{"formula": "La2CoIn8", "sg": "P4/mmm, tetragonal", "xc": "PBEsol", "volume [Å³ per atom]": 23.9}
{"formula": "PdNi2Si4", "sg": "R-3m, rhombohedral", "xc": "GFN1-xTB (tight binding)", "volume [Å³ per atom]": 15.3}
{"formula": "cubic monocalcium silicate perovskite", "xc": "AM05", "theoretical band gap [eV]": 3.97}
{"formula": "SrAuSn2", "sg": "Cmcm, orthorhombic", "case": "+2% strain applied along the [100] axis", "xc": "r²SCAN", "density of states within about 0.2 eV of the Fermi level [states/eV per atom]": 0.309, "energy relative to the unstrained cell [meV/atom]": 1.456, "uniaxial stress, positive in tension [GPa]": 0.840}
{"formula": "SbNiF6", "sg": "R-3, rhombohedral", "case": "P = 4.5 GPa", "xc": "SevenNet-l3i5 (machine-learned potential)", "volume [Å³ per atom]": 12.6}
{"formula": "ordered Ba0.5Ca0.5TiO3", "sg": "P4/mmm, tetragonal", "xc": "G0W0+BSE", "binding energy of the lowest direct exciton [eV]": 0.497, "refractive index at 589 nm with excitons": 2.497}
{"formula": "IrCu5", "sg": "R32", "case": "-2.25% biaxial strain in the (10-10) plane", "xc": "r²SCAN", "volume [Å³ per atom]": 11.9}
{"formula": "Pd5AuIn4", "sg": "Immm, orthorhombic", "xc": "MACE-MPA-0 (machine-learned potential)", "bulk modulus [GPa]": 90}
{"formula": "Hg3AlSn4", "sg": "Cmmm, orthorhombic", "xc": "PBEsol", "energy of formation [eV per atom]": 0.03}
{"formula": "ordered CaAl0.5Ga0.5N", "sg": "I-4m2, tetragonal", "xc": "r²SCAN-L", "theoretical band gap [eV]": 0.00}
{"formula": "AuCu2GaS4", "sg": "I-42m, tetragonal", "case": "ε_biax = +2% in the (001) plane", "xc": "r²SCAN", "volume [Å³ per atom]": 19.3}
{"formula": "Co2Au6Ni", "sg": "Fmmm, orthorhombic", "xc": "r²SCAN", "density of states within about 0.2 eV of the Fermi level [states/eV per atom]": 0.499, "spin polarisation near the Fermi level [%]": -42.05, "largest spin moment on one atom [μB]": 2.005}
{"formula": "Ti4NbMo5", "sg": "P4/mmm, tetragonal", "xc": "PET-OMat-S (machine-learned potential)", "elastic constant C44 [GPa]": 0.89, "Poisson's ratio (Hill average)": 0.475}
{"formula": "tetragonal TiRh", "expt.": "TiRh (phase not stated): formation enthalpy = -143 kJ/mol (calorimetry at 1400 K, high-temperature mixing calorimetry)", "xc": "RPA@r²SCAN", "energy of formation [eV per atom]": -0.74}
{"formula": "Mg5Pd4Ni", "sg": "P4/mmm, tetragonal", "xc": "r²SCAN", "remark": "doubtful", "density of states within about 0.2 eV of the Fermi level [states/eV per atom]": 0.312}
{"formula": "HfPt6Ag", "sg": "Cmmm, orthorhombic", "case": "Cmmm ordering", "xc": "MACE-MPA-0 (machine-learned potential)", "bulk modulus [GPa]": 203}
{"formula": "C4H5IN2O", "sg": "P-1, triclinic", "case": "ε_biax = -4.5% in the (010) plane, all other strains zero", "xc": "HISS+SOC", "theoretical band gap [eV]": 5.15}
{"formula": "TiZrPtS6", "sg": "P3m1", "case": "at 3 GPa", "xc": "LDA", "density of states within about 0.2 eV of the Fermi level [states/eV per atom]": 0.175}
{"formula": "Hf2Ti2BiSb", "sg": "I4mm", "xc": "r²SCAN", "lowest optical phonon at the zone centre (negative if imaginary) [cm⁻¹]": 56.76}
{"formula": "BaSP2O8", "sg": "C2/m", "xc": "HSE06", "density [g/cm³]": 3.753, "mean distance to the nearest neighbour [Å]": 1.658, "lattice constant a [Å]": 7.970, "lattice constant b [Å]": 5.143, "lattice constant c [Å]": 7.792, "β of the conventional cell [°]": 95.33}
{"formula": "Mn2FeCo4Ni5", "sg": "Pmm2", "case": "-1.5% biaxial strain in the (001) plane", "xc": "PBEsol", "net moment [μB per atom]": 1.21}
{"formula": "SrMoSe3", "sg": "Pm-3m, cubic", "xc": "PET-MAD-S 1.6 (machine-learned potential)", "shear modulus (Hill average) [GPa]": 20.14, "Young's modulus (Hill average) [GPa]": 54.93, "elastic constant C11 [GPa]": 88.12, "elastic constant C12 [GPa]": 56.70, "elastic constant C44 [GPa]": 23.78, "Poisson's ratio (Hill average)": 0.364}
{"formula": "Ir5Co", "sg": "Amm2", "case": "spins parallel", "xc": "r²SCAN", "theoretical band gap [eV]": 0.00}
{"formula": "ordered Mg1.5Zn0.5PbS2Se", "sg": "P1, triclinic", "case": "in the unit cell of Mg3ZnCd2S4Se2", "xc": "DSH", "theoretical band gap [eV]": 2.95}
{"formula": "caesium nickel bromide", "sg": "P63/mmc, hexagonal", "xc": "r²SCAN", "largest spin moment on one atom [μB]": 1.524}
{"formula": "CsK2F3", "sg": "P-3m1, trigonal", "xc": "PBEsol", "volume [Å³ per atom]": 21.1}
{"formula": "TlSe-type In0.5Ga0.5Se", "xc": "PET-OMat-S (machine-learned potential)", "volume [Å³ per atom]": 26.8}
{"formula": "BaCo6As2", "sg": "P4/mmm, tetragonal", "case": "ε_biax = +2.4% in the (001) plane", "xc": "PBEsol", "strain normal to the (001) plane [%]": -3.420}
{"formula": "WAu2", "sg": "P6/mmm", "xc": "r²SCAN", "elastic Debye temperature [K]": 235.5}
{"formula": "ordered Mg0.4Zn0.6O", "sg": "Imm2, orthorhombic", "case": "ε_biax = -4.5% in the (001) plane, all other strains zero", "xc": "rigid-ion Morse (force field)", "energy relative to the unstrained cell [meV/atom]": 49.12, "mean in-plane stress, positive in tension [GPa]": -16.39}
{"formula": "MnIr4CuGe2", "sg": "P4/mmm", "xc": "PET-OMat-S (machine-learned potential)", "remark": "not the ground state", "volume [Å³ per atom]": 14.0}
{"formula": "barium metastannate", "sg": "R-3, rhombohedral", "case": "P = 20 GPa", "expt.": "BaSnO3 (cubic, Pm-3m) at ambient pressure: density = 7.24 g/cm³ (298 K)", "xc": "HSE06", "lattice constant a [Å]": 5.520, "lattice constant c [Å]": 15.60, "density [g/cm³]": 7.359, "mean distance to the nearest neighbour [Å]": 2.105, "shortest distance from Ba to its first shell of neighbours [Å]": 2.487, "longest distance from Ba to its first shell of neighbours [Å]": 2.627}